N_O in a-InGaZnO₄, at an O site originally bonded to Ga at 1.86 Å, In at 2.17 Å, Zn at 2.18 Å, Zn at 2.19 Å by r²SCAN (remark: a learned potential made the glass; not checked against measurements, and a related check on crystals missed; one site in one model) => incorporation energy of ½N₂ into the O vacancy (initial charge 0, final charge -1, Fermi energy at the CBM, negative if exothermic) 0.42 eV, incorporation energy of ½N₂ into the O vacancy (initial charge +2, final charge -1, Fermi energy at the CBM, negative if exothermic) 0.85 eV